First-principles data

Cu3Pt in Pm-3m, Au substituting for Cu, 1 in 24
functional: PET-OMat-S (machine-learned potential)
ΔE_sub: 0.3 eV

kesterite-type copper zinc silicon selenide, gold atom occupying a zinc lattice site, 1-in-4 replacement
functional: PBEsol+D3
remark: doubtful: it includes the strain energy of another functional's geometry
ΔE_sub: 1.8 eV

SiSn in No. 166, gallium atom occupying a silicon lattice site, 1-in-14 replacement
functional: PET-OMat-S (machine-learned potential)
ΔE_sub: -0.1 eV

Bi2GeTe4 in No. 166, bromine atom occupying a tellurium lattice site (3-fold site), 1-in-16 replacement
functional: DFT-LDA
remark: doubtful: it includes the strain energy of another functional's geometry
ΔE_sub: -0.4 eV

NbRu2Ta in No. 123, hafnium atom occupying a tantalum lattice site, 1-in-8 replacement
functional: DFT (PBE)
ΔE_sub: -0.6 eV

IrCoCu2Al4 in Cmm2, Fe substituting for Co, 1 in 4
functional: MACE-MPA-0 (machine-learned potential)
ΔE_sub: 0.5 eV

InGa2N3 in P3m1, Sn substituting for In (site 1 of 2), 1 in 6
functional: PET-OMat-S (machine-learned potential)
ΔE_sub: 0.1 eV

CaZnC2O6 in R-3, Ga substituting for C, 1 in 8
functional: r2SCAN+D3(BJ)
remark: doubtful: the cell isn't fully relaxed
ΔE_sub: 2.8 eV

MoRu7 in No. 35, lead atom occupying a molybdenum lattice site, 1-in-4 replacement
functional: DFT (PBE)
remark: doubtful: it includes the strain energy of another functional's geometry
ΔE_sub: 2.4 eV

Re2Ta in No. 139, niobium atom occupying a rhenium lattice site, 1-in-18 replacement
functional: MACE-MPA-0 (machine-learned potential)
ΔE_sub: -0.9 eV

C6Si5Ta in No. 156, phosphorus atom occupying a carbon lattice site (site 3 of 6), 1-in-24 replacement
functional: DFT (PBE)
ΔE_sub: 1.5 eV

ε-molybdenum(VI) oxide, fluorine atom occupying an oxygen lattice site (site 2 of 3), 1-in-24 replacement
functional: rVV10
ΔE_sub: -0.5 eV

aluminium fluoride in No. 63, lead atom occupying an aluminum lattice site (site 1 of 2), 1-in-6 replacement
functional: DFT (PBEsol)
remark: doubtful
ΔE_sub: 7.4 eV

Ge2MgO6Zn in No. 146, lithium atom occupying a magnesium lattice site, 1-in-4 replacement
functional: BLYP
remark: doubtful: it includes the strain energy of another functional's geometry
ΔE_sub: 3.5 eV

GeSi11 in P3m1, Sb substituting for Ge, 1 in 4
functional: DFT (PBEsol)
ΔE_sub: 0.9 eV

La3GdPt4Bi4 in P-43m, Ga substituting for Pt, 1 in 8
functional: MACE-MPA-0 (machine-learned potential)
ΔE_sub: 2.0 eV

TiMoN2 in P-6m2, Sn substituting for Ti, 1 in 9
functional: DFT (PBEsol)
ΔE_sub: 5.7 eV

Ge3Si in No. 156, aluminum atom occupying a germanium lattice site (site 5 of 9), 1-in-27 replacement
functional: DFT (PBEsol)
ΔE_sub: 0.4 eV

GaAl2Sb3 in P3m1, Si substituting for Sb (next to 1 Al and 3 Ga), 1 in 12
functional: r2SCAN meta-GGA
ΔE_sub: 1.2 eV

2H-silicon carbide, chlorine atom occupying a carbon lattice site, 1-in-18 replacement
functional: r2SCAN meta-GGA
ΔE_sub: 7.5 eV

WMoSe4 in P-6m2, Bi substituting for Mo, under +2.4% of biaxial strain in the (0001) plane, 1 in 4
functional: PBE+D3(BJ)
ΔE_sub: 4.8 eV

F3PY2 in No. 65, silicon atom occupying a phosphorus lattice site, 1-in-4 replacement
functional: r2SCAN meta-GGA
ΔE_sub: 2.6 eV

SiGe7 in P3m1, B substituting for Ge (site 5 of 7), 1 in 28
functional: r2SCAN meta-GGA
remark: doubtful: it includes the strain energy of another functional's geometry
ΔE_sub: 1.0 eV

Pt2S2SeTe in No. 6, iodine atom occupying a selenium lattice site, 1-in-4 replacement
functional: PBE+D3(BJ)
ΔE_sub: 0.7 eV